According to BEEF-vdW, CuHfSc2 [P4/mmm] (+0.5% [001] uniaxial strain) (remark: without LO-TO splitting) has a highest Γ-point phonon frequency of 178 cm-1.

At the DFT-LDA level, GaNaCs2H6 [Fm-3m] (remark: without LO-TO splitting) shows a highest Γ-point phonon frequency of 1405 cm-1.

At the GGA-PBEsol level, AlIn4P4Sb [R3m] (remark: without LO-TO splitting) shows a highest Γ-point phonon frequency of 418 cm-1.

According to PET-OMAD-S (machine-learned potential), MoNb4Ta [Cmmm] (+1% [100] uniaxial strain) (remark: without LO-TO splitting) has a highest Γ-point phonon frequency of 221 cm-1.